Simulation summary

| formula | system | functional | remark | result |
|---|---|---|---|---|
| an O vacancy near the interface of amorphous HfO2 on amorphous InGa3Zn2O8 | 2.5 Å into the amorphous InGa3Zn2O8 from interface 1, total charge 0, reaction: the O vacancy + H2 → 2 H on its cations | RPBE + transition-state theory with a kT/h prefactor | one path at one site in one model; not checked against measurements | log10 k$_f$ (k$_f$ in s⁻¹, ZPE-corrected) at 125 °C -5.9; log10 k$_f$ (k$_f$ in s⁻¹, ZPE-corrected) at 400 °C 2.0; zero-point-corrected log10 of the reverse reaction rate in s⁻¹ at 125 °C -1.7; zero-point-corrected log10 of the reverse reaction rate in s⁻¹ at 400 °C 4.5 |
| the aqueous cleavage of the Si-O bond of SiH3-OH by HF2⁻ | 3 further explicit waters, etchant at 1 mol/L, associative path | ωB97M-V/SMD//B3LYP-D4 | this method missed its lab check | contribution of the gas-phase electronic energy to Δ‡G at T = 25 °C -38.7 kJ/mol; implicit solvation contribution to the free energy barrier at 25 °C 37.6 kJ/mol; zero-point vibrational energy (ZPVE) contribution to the Gibbs energy of activation at 25 °C 9.3 kJ/mol; thermal enthalpy component of the free energy barrier at 25 °C -3.4 kJ/mol; entropic barrier −TΔS‡ at 25 °C 52.6 kJ/mol |
| separation of gas-phase Ir(PH$_3$) into neutral Ir and PH$_3$ fragments | - | CCSD(T)//ωB97X-D3(BJ) | not checked against measurements; includes a large, rough spin-orbit shift | BDE at 0 K 2.18 eV |
| gas-phase reaction SbH2(NHMe) → SbH2 + NHMe | - | a collision-limit estimate on PBE0-D3(BJ) | not checked against measurements | log10 of the upper limit to the high-pressure-limit rate constant (s⁻¹) at 200 °C -5.9; log10 of the upper limit to the high-pressure-limit rate constant (s⁻¹) at 300 °C -1.7; log10 of the upper limit to the high-pressure-limit rate constant (s⁻¹) at 400 °C 1.2 |
| aluminum impurity at the CSL Σ5 (310)[001] symmetric tilt boundary in fcc iridium | 0.94 nm² per solute atom | r²SCAN | this method missed its lab check | minimum segregation energy over all sites, relative to a substitutional site in bulk Ir (negative if bound) -0.18 eV |
| Ni(CH3N(CH3)CHCH(CH3)O)(dmap) adsorbed on Si-terminated NiSi2(111) | dmap: 1-dimethylamino-2-propoxide | optB88-vdW//rev-vdW-DF2 | the same calculation in rev-vdW-DF2 missed its lab check | E$_{form}$ (ref. Ni(s), CH$_4$(g), H$_2$O(g), NH$_3$(g), H$_2$(g)) 6.64 eV |
| amorphous InGaZnO4 of low density (5.53 g/cm³) | O atom (neighbours Ga at 1.81 Å (which has 4 O), Ga at 1.83 Å (4 O), In at 2.18 Å (6 O)), defect-free, quenched sample 5 | HSE06 ΔSCF on r2SCAN geometries | not checked against measurements; a learned potential made the glass | O 1s core-level shift (CLS) from the mean O binding energy in the pristine film -0.13 eV |
| the gas-phase silylation RhH(CO)4 + SiH4 → Rh(SiH3)(CO)4 + H2 | - | ωB97X-D3(BJ) | - | new Rh–Si bond length in the first product 2.40 Å; Mayer's bond order for the new rhodium-silicon bond in the first-listed product 0.79; partial atomic charge (Hirshfeld) on Rh in product 1 0.15 e; interatomic distance for the second product's new H-H bond 0.76 Å; second-product Mayer bond order for the new H-H bond 1.00 |
| one Ir atom on free-standing monolayer 1H-MoS2 with two S vacancies, one in each face and as close as they can be, at 6% biaxial tension | - | rev-vdW-DF2 on r2SCAN+rVV10 geometries | not checked against measurements; assumes that the spin changes freely | cross-layer diffusion barrier starting at the landing site 0.27 eV |
| alpha-quartz SiO$_2$ | B atom occupying a Si lattice site paired with a F atom occupying an O lattice site, in the q = 0 charge state | r²SCAN | such values missed their lab check | initial-state O 1s core-level binding energy shift relative to the pristine crystal for an atom 3.2 Å from the defect center -0.05 eV; ΔE$_B$(Si 2p) relative to the perfect crystal (initial state, mean of 2 atoms 3.3 Å from the defect centre) -0.02 eV; initial-state O 1s core-level binding energy shift relative to the pristine crystal for an atom 3.4 Å from the defect center 0.19 eV; initial-state O 1s core-level binding energy shift relative to the pristine crystal for an atom 3.6 Å from the defect center -0.08 eV; oxygen 1s initial-state core-level shift (CLS) in binding energy with respect to the pristine crystal, for the one atom with the lower value among 2 inequivalent types 3.8 Å from the center of the defect -0.03 eV; O 1s BE(defective) − BE(pristine), initial state only, single atom, higher-valued of 2 kinds of site at 3.8 Å from the defect centre 0.13 eV |
| Pt(001)/P4mm-BaTiO$_3$(001)/Pt(001) junction in short circuit | 17 cation-containing layers, TiO$_2$ facing the electrodes, film at -3% equibiaxial strain, face-centred cubic Pt strained into registry with it, atomically abrupt, monodomain | r2SCAN+rVV10 | not checked against measurements | minimum principal strain of the electrode matched to the film (tensile positive) -2.3 %; principal strain ε$_{max}$ of the electrode constrained to the film lattice (negative if compressive) -2.3 % |
| amorphous multicomponent oxide with In, Ga and Zn cations in a mole ratio of 1:1:4 | O atom (bonded to 4 Zn; 3.11 Å from the defect) at an O vacancy (charge 0; the missing O was bonded to 1 Ga and 3 Zn; nearest metals Zn at 1.5 Å, Ga at 1.6 Å, Zn at 2.2 Å, Zn at 2.6 Å and Zn at 2.8 Å) | LAK on r2SCAN geometries | such values missed their lab check; a learned potential made the glass; includes a lasting rearrangement of the glass | ¹⁷O QCC (C_Q) 2.53 MHz |